Simulation summary

formula	space group	case	method	remark	result
monoclinic ZrO2	-	O-vacancy-assisted migration of O-site N, path: the lowest for long-range travel along one line, charge -1	PBEsol	a rival form or path lies close; not checked against measurements	ΔVm (> 0 if the migration barrier rises under compression) -3.4 Å3; dE_m/dε for in-plane biaxial strain, (001) plane (ε > 0 in tension) 17 meV/%; change in migration barrier per unit tensile strain, uniaxial stress along [100] 15 meV/%
wurtzite ZnO	P63mc	C migration by the vacancy mechanism, path: the lowest for long-range travel, on O's site, paired with a vacancy of O, charge 0	PBEsol	a rival form or path lies close; not checked against measurements	ΔVm (> 0 if the migration barrier rises under compression) 4.7 Å3; dE_m/dε for in-plane biaxial strain, (001) plane (ε > 0 in tension) 83 meV/%; lower limit over orientations of the slope of hopping barrier versus tensile strain, uniaxial loading along [100] -41 meV/%; max. dE_m/dε over orientations (uniaxial stress ∥ [100], tensile ε > 0) 88 meV/%
W	No. 229	W-vacancy-assisted migration of W-site Zn, path: the lowest for long-range travel	PBEsol	this method missed its lab check	ΔVm (> 0 if the migration barrier rises under compression) 0.9 Å3; minimum ∂Em/∂ε_biax over orientations, (110) plane, tensile strain positive -73 meV/%; maximum ∂Em/∂ε_biax over orientations, (110) plane, tensile strain positive 39 meV/%; lower limit over orientations of the slope of hopping barrier versus tensile strain, uniaxial loading along [100] -10 meV/%; max. dE_m/dε over orientations (uniaxial stress ∥ [100], tensile ε > 0) -3 meV/%
cubic Y2O3	No. 206	Mg diffusing interstitially, path: the lowest for long-range travel, charge +2	HSE06	a rival form or path lies close; not checked against measurements	ΔVm (> 0 if the migration barrier rises under compression) -0.4 Å3; minimum ∂Em/∂ε_biax over orientations, (001) plane, tensile strain positive -24 meV/%; maximum ∂Em/∂ε_biax over orientations, (001) plane, tensile strain positive 28 meV/%; lower limit over orientations of the slope of hopping barrier versus tensile strain, uniaxial loading along [110] -53 meV/%; max. dE_m/dε over orientations (uniaxial stress ∥ [110], tensile ε > 0) 68 meV/%
C	Fd-3m	Br migration by the interstitial mechanism, path: the lowest for long-range travel, charge -1	PBEsol	depends on the cell's size; the same calculation in r2SCAN missed its lab check	ΔVm (> 0 if the migration barrier rises under compression) -1.7 Å3; minimum ∂Em/∂ε_biax over orientations, (001) plane, tensile strain positive -98 meV/%; maximum ∂Em/∂ε_biax over orientations, (001) plane, tensile strain positive 440 meV/%; lower limit over orientations of the slope of hopping barrier versus tensile strain, uniaxial loading along [110] -89 meV/%; max. dE_m/dε over orientations (uniaxial stress ∥ [110], tensile ε > 0) 415 meV/%
ordered Hf0.5Zr0.5O2	No. 7	Fe diffusing interstitially, an ordered alloy, path: the lowest for long-range travel along one line, charge 0	HSE06	a rival form or path lies close; not checked against measurements	ΔVm (> 0 if the migration barrier rises under compression) 2.6 Å3
hexagonal La2O3	P-3m1	N migration by the vacancy mechanism, path: the lowest for long-range travel within one plane, on O's site, paired with a vacancy of O, charge -1	DD-r²SCAN	a rival form or path lies close; not checked against measurements	ΔVm (> 0 if the migration barrier rises under compression) 3.8 Å3; dE_m/dε for in-plane biaxial strain, (001) plane (ε > 0 in tension) 30 meV/%; lower limit over orientations of the slope of hopping barrier versus tensile strain, uniaxial loading along [100] -4 meV/%; max. dE_m/dε over orientations (uniaxial stress ∥ [100], tensile ε > 0) 25 meV/%
wurtzite GaN	No. 186	Ni diffusing interstitially, path: the lowest for long-range travel within one plane, charge +2	HSE06	a rival form or path lies close; not checked against measurements	ΔVm (> 0 if the migration barrier rises under compression) 7.7 Å3
diamond cubic Si	-	As diffusing interstitially, path: the lowest for long-range travel, charge -1	r2SCAN	this method missed its lab check	ΔVm (> 0 if the migration barrier rises under compression) 1.3 Å3; minimum ∂Em/∂ε_biax over orientations, (001) plane, tensile strain positive -114 meV/%; maximum ∂Em/∂ε_biax over orientations, (001) plane, tensile strain positive 198 meV/%; lower limit over orientations of the slope of hopping barrier versus tensile strain, uniaxial loading along [110] -57 meV/%; max. dE_m/dε over orientations (uniaxial stress ∥ [110], tensile ε > 0) 110 meV/%
rock-salt ZrN	No. 225	Zr-vacancy-assisted migration of Zr-site Ta, path: the lowest for long-range travel	PBEsol	a rival form or path lies close; not checked against measurements	ΔVm (> 0 if the migration barrier rises under compression) 8.7 Å3; minimum ∂Em/∂ε_biax over orientations, (001) plane, tensile strain positive -373 meV/%; maximum ∂Em/∂ε_biax over orientations, (001) plane, tensile strain positive -169 meV/%; lower limit over orientations of the slope of hopping barrier versus tensile strain, uniaxial loading along [100] -156 meV/%; max. dE_m/dε over orientations (uniaxial stress ∥ [100], tensile ε > 0) 15 meV/%
α-Ti	-	Ti-vacancy-assisted migration of Ti-site Si, path: the lowest for long-range travel within one plane	r2SCAN	a rival form or path lies close; the same calculation in PBEsol missed its lab check	ΔVm (> 0 if the migration barrier rises under compression) 2.6 Å3; dE_m/dε for in-plane biaxial strain, (001) plane (ε > 0 in tension) -95 meV/%; lower limit over orientations of the slope of hopping barrier versus tensile strain, uniaxial loading along [100] -64 meV/%; max. dE_m/dε over orientations (uniaxial stress ∥ [100], tensile ε > 0) 38 meV/%
diamond-cubic Ge	-	Ge-vacancy-assisted migration of Ge-site Se, path: the lowest for long-range travel, charge -2	r2SCAN	this method missed its lab check	ΔVm (> 0 if the migration barrier rises under compression) -2.9 Å3; minimum ∂Em/∂ε_biax over orientations, (001) plane, tensile strain positive 10 meV/%; maximum ∂Em/∂ε_biax over orientations, (001) plane, tensile strain positive 24 meV/%; lower limit over orientations of the slope of hopping barrier versus tensile strain, uniaxial loading along [110] -22 meV/%; max. dE_m/dε over orientations (uniaxial stress ∥ [110], tensile ε > 0) 38 meV/%
zinc-blende GaAs	No. 216	N diffusing interstitially, path: the lowest for long-range travel, charge 0	PBEsol	the same calculation in r2SCAN missed its lab check	ΔVm (> 0 if the migration barrier rises under compression) 3.3 Å3; minimum ∂Em/∂ε_biax over orientations, (001) plane, tensile strain positive -62 meV/%; maximum ∂Em/∂ε_biax over orientations, (001) plane, tensile strain positive 76 meV/%; lower limit over orientations of the slope of hopping barrier versus tensile strain, uniaxial loading along [110] -34 meV/%; max. dE_m/dε over orientations (uniaxial stress ∥ [110], tensile ε > 0) 44 meV/%
β-Ga2O3	C2/m	N migration by the vacancy mechanism, path: the lowest for long-range travel along one line, on O's site, paired with a vacancy of O, charge +1	HSE06	a rival form or path lies close; not checked against measurements	ΔVm (> 0 if the migration barrier rises under compression) 0.2 Å3; dE_m/dε for in-plane biaxial strain, (001) plane (ε > 0 in tension) 8 meV/%; change in migration barrier per unit tensile strain, uniaxial stress along [100] -53 meV/%
bcc Nb	-	Nb-vacancy-assisted migration of Nb-site Ga, path: the lowest for long-range travel	r2SCAN	an unconfirmed saddle; the same calculation in PBEsol missed its lab check	ΔVm (> 0 if the migration barrier rises under compression) 1.8 Å3; minimum ∂Em/∂ε_biax over orientations, (110) plane, tensile strain positive -52 meV/%; maximum ∂Em/∂ε_biax over orientations, (110) plane, tensile strain positive 34 meV/%; change in migration barrier per unit tensile strain, uniaxial stress along [100] -6 meV/%
Al	Fm-3m	F migration by the interstitial mechanism, path: the lowest for long-range travel	r2SCAN	the same calculation in PBEsol missed its lab check	ΔVm (> 0 if the migration barrier rises under compression) 4.3 Å3; minimum ∂Em/∂ε_biax over orientations, (111) plane, tensile strain positive -35 meV/%; maximum ∂Em/∂ε_biax over orientations, (111) plane, tensile strain positive -23 meV/%; lower limit over orientations of the slope of hopping barrier versus tensile strain, uniaxial loading along [100] -14 meV/%; max. dE_m/dε over orientations (uniaxial stress ∥ [100], tensile ε > 0) -6 meV/%